First-principles data

Crystal	Symmetry	Method	Magnetic moment per atom [Bohr magnetons per atom]
trigonal TlNiAlF6	P312	RS-DDH	0.22